reaction Ni(acac)2(g) + SiH3Cl(g) → NiSi(s) + 2 Hacac(g) + HCl(g), Hacac: acetylacetone (enol), acac: acetylacetonate by ωB97M-V with measured sublimation enthalpies and rev-vdW-DF2's formation energy of the solid (remark: this method missed its lab check) => reaction enthalpy at 298 K -1.03 eV
reaction Co(CO)3(NO)(g) → Co(s) + 3 CO(g) + NO(g) by ωB97M(2) with measured sublimation enthalpies (remark: the same calculation in ωB97M-V missed its lab check) => reaction enthalpy at 298 K 4.28 eV
reaction 2 Ni(Me-amd)2(g) + 3 SiH2I2(g) → Ni2Si(s) + 2 SiI3N(C(CH3)(NCH3))(CH3)(g) + 2 HMe-amd(g) + 2 H2(g), HMe-amd: N,N'-dimethylacetamidine, Me-amd: N,N'-dimethylacetamidinate by ωB97M(2) with measured sublimation enthalpies and rev-vdW-DF2's formation energy of the solid (remark: the same calculation in ωB97M-V missed its lab check) => reaction enthalpy at 298 K -4.60 eV
reaction MoO2Cl2(g) + 4 CH3OH(g) → Mo(s) + 4 CO(g) + 5 H2(g) + 2 HCl(g) + 2 H2O(g) by CCSD(T) with measured sublimation enthalpies => reaction enthalpy at 298 K 3.08 eV
reaction 3 Al(C2H5)3(g) + 1/2 [NiCl2]2(g) → NiAl(s) + 2 Al(C2H5)2Cl(g) + 5/2 C2H4(g) + 5/2 C2H6(g) by ωB97M-V with measured sublimation enthalpies and rev-vdW-DF2's formation energy of the solid (remark: this method missed its lab check) => reaction enthalpy at 298 K -3.87 eV
reaction 1/3 [CuCl]3(g) + 1/2 CH3CH(CH3)OH(g) → Cu(s) + 1/2 CH3C(CH3)O(g) + HCl(g) by ωB97M(2) with measured sublimation enthalpies (remark: the same calculation in ωB97M-V missed its lab check) => reaction enthalpy at 298 K 0.42 eV
reaction Co(EtCp)2(g) + AlCl3(g) + 13/2 H2(g) → CoAl(s) + 7 C2H4(g) + 3 HCl(g) by ωB97M(2) with measured sublimation enthalpies and rev-vdW-DF2's formation energy of the solid (remark: the same calculation in ωB97M-V missed its lab check) => reaction enthalpy at 298 K 5.27 eV
gas-to-solid reaction forming one W(s) from WF6(g) and 3/2 N2H4(g), with 3/2 N2(g) and 6 HF(g) as by-products by ωB97M(2) with measured sublimation enthalpies (remark: the same calculation in ωB97M-V missed its lab check) => reaction enthalpy at 298 K 0.80 eV
gas-to-solid reaction forming one NiSi2(s) from Ni(PF3)4(g) and 2 SiH3N(CH3)2(g), with 2 HN(CH3)2(g), 4 PF3(g) and 2 H2(g) as by-products by CCSD(T) with measured sublimation enthalpies and rev-vdW-DF2's formation energy of the solid => reaction enthalpy at 298 K 0.95 eV
reaction Rh(acac)(CO)2(g) + 1/2 CH3OH(g) → Rh(s) + Hacac(g) + 1/2 HCHO(g) + 2 CO(g), Hacac: acetylacetone (enol), acac: acetylacetonate by ωB97M(2) with measured sublimation enthalpies (remark: the same calculation in ωB97M-V missed its lab check) => reaction enthalpy at 298 K 1.08 eV
the reaction 3 RhF6(g) + 17/4 Si2H6(g) → Rh3Si4(s) + 9/2 SiF4(g) + 51/4 H2(g) by CCSD(T) with measured sublimation enthalpies and rev-vdW-DF2's formation energy of the solid => reaction enthalpy at 298 K -63.56 eV
the reaction CoCp(CO)2(g) + 2 SiH2Cl2(g) → CoSi2(s) + 5/2 C2H2(g) + 2 CO(g) + 4 HCl(g) by ωB97M(2) with measured sublimation enthalpies and rev-vdW-DF2's formation energy of the solid (remark: the same calculation in ωB97M-V missed its lab check) => reaction enthalpy at 298 K 8.99 eV
reaction Ti(CH3)2Cp2(g) + 17 AlH(CH3)2(g) → Al3Ti(s) + 2 AlCp(g) + 12 Al(CH3)3(g) + 17/2 H2(g) by CCSD(T) with measured sublimation enthalpies and rev-vdW-DF2's formation energy of the solid => reaction enthalpy at 298 K -5.61 eV
overall reaction 5 MoI4(g) + 16 SiH2I2(g) ⟶ Mo5Si3(s) + 13 SiI4(g) + 16 H2(g) by CCSD(T) with measured sublimation enthalpies and rev-vdW-DF2's formation energy of the solid => reaction enthalpy at 298 K -16.13 eV
reaction 5 Ni(Me-amd)2(g) + 7/2 Al(CH3)3(g) → Ni5Al3(s) + 1/2 Al(Me-amd)(CH3)2(g) + 19/2 CH3CHNCH3(g) + 19/2 HCN(g) + 19/2 CH4(g), Me-amd: N,N'-dimethylacetamidinate by ωB97M-V with measured sublimation enthalpies and rev-vdW-DF2's formation energy of the solid (remark: this method missed its lab check) => reaction enthalpy at 298 K -1.86 eV
reaction Mo((CH3)3CN)2(N(CH3)2)2(g) + 2 SiH2Cl2(g) → MoSi2(s) + 2 CH3C(CH2)CH3(g) + 2 CH3NCH2(g) + 2 H2(g) + N2(g) + 4 HCl(g) by ωB97M-V with measured sublimation enthalpies and rev-vdW-DF2's formation energy of the solid (remark: this method missed its lab check) => reaction enthalpy at 298 K 3.15 eV
reaction 3 Ni(Me-amd)2(g) + SiHCl3(g) → Ni3Si(s) + 6 CH3NCCH2(g) + 6 HCN(g) + 8 H2(g) + 3 HCl(g), Me-amd: N,N'-dimethylacetamidinate by CCSD(T) with measured sublimation enthalpies and rev-vdW-DF2's formation energy of the solid => reaction enthalpy at 298 K 16.57 eV
reaction Ni(iPr-amd)2(g) + 5/2 [AlH(CH3)2]2(g) → NiAl3(s) + 2 Al(iPr-amd)(CH3)2(g) + CH3(g) + 5 CH4(g), iPr-amd: N,N'-diisopropylacetamidinate by ωB97M-V with measured sublimation enthalpies and rev-vdW-DF2's formation energy of the solid (remark: this method missed its lab check) => reaction enthalpy at 298 K -5.64 eV
reaction Ru(acac)3(g) + 4 Al(CH3CH(CH2)CH3)3(g) → RuAl(s) + 3 Al(CH3CH(CH2)CH3)2(acac)(g) + 6 CH3C(CH2)CH3(g) + 3 H2(g), acac: acetylacetonate by ωB97M(2) with measured sublimation enthalpies and rev-vdW-DF2's formation energy of the solid (remark: the same calculation in ωB97M-V missed its lab check) => reaction enthalpy at 298 K -4.44 eV
the reaction Ti(N(CH3)2)3Cp(g) + 2 SiH3Cl(g) → TiSi2(s) + CpH(g) + 3 CH3NCH2(g) + 3 H2(g) + 2 HCl(g) by ωB97M(2) with measured sublimation enthalpies and rev-vdW-DF2's formation energy of the solid (remark: the same calculation in ωB97M-V missed its lab check) => reaction enthalpy at 298 K 4.84 eV
reaction Ru(EtCp)(dmpd)(g) + 15 O2(g) → Ru(s) + 14 CO2(g) + 8 H2(g) + 2 H2O(g), dmpd: 2,4-dimethylpentadienyl by ωB97M(2) with measured sublimation enthalpies (remark: the same calculation in ωB97M-V missed its lab check) => reaction enthalpy at 298 K -61.86 eV
the reaction Ir(acac)3(g) + 9 O3(g) → Ir(s) + 15 CO(g) + 21/2 H2(g) + 9 O2(g), acac: acetylacetonate by ωB97M-V with measured sublimation enthalpies (remark: this method missed its lab check) => reaction enthalpy at 298 K -22.20 eV
reaction 2 Ni(iPr-dad)2(g) + 3 Al(CH3)3(g) → Ni2Al3(s) + 11 CH3CCH(g) + 8 HCN(g) + 39/2 H2(g), iPr-dad: 1,4-diisopropyl-1,4-diazabutadiene by ωB97M(2) with measured sublimation enthalpies and rev-vdW-DF2's formation energy of the solid (remark: the same calculation in ωB97M-V missed its lab check) => reaction enthalpy at 298 K 32.07 eV
reaction Ir(EtCp)(cod)(g) + AlH3(N(CH3)3)(g) → IrAl(s) + cyclo[C(CHCH3)CHCHCHCH](g) + N(CH3)3(g) + 4 C2H4(g), cod: 1,5-cyclooctadiene by ωB97M-V with measured sublimation enthalpies and rev-vdW-DF2's formation energy of the solid (remark: this method missed its lab check) => reaction enthalpy at 298 K 0.83 eV
the reaction W(C6H6)2(g) + 2 SiCl4(g) + 4 H2(g) → WSi2(s) + 2 C6H6(g) + 8 HCl(g) by CCSD(T) with measured sublimation enthalpies and rev-vdW-DF2's formation energy of the solid => reaction enthalpy at 298 K 2.51 eV
reaction 5 Ti(CH3)Cl3(g) + 54 SiH2I2(g) → Ti5Si3(s) + 36 SiHI3(g) + 15 SiH3Cl(g) + 11 H2(g) + 5 CH4(g) by CCSD(T) with measured sublimation enthalpies and rev-vdW-DF2's formation energy of the solid => reaction enthalpy at 298 K -5.38 eV
the reaction Pt(MeCp)(CH3)3(g) + 26 H2O2(g) → Pt(s) + 9 CO2(g) + 34 H2O(g) by CCSD(T) with measured sublimation enthalpies => reaction enthalpy at 298 K -87.61 eV